Calculated properties

DFT (LDA) run on ordered In0.5Sc0.5N (P3m1), using the InAlN2 cell parameters (remark: doubtful) finished: harmonic average of the effective mass of holes over crystal directions = 0.911 mₑ